1. monoclinic PdAu3I8 (C2/m): r2SCAN+rVV10 DOS(EF) (with SOC) 0.50 per eV per atom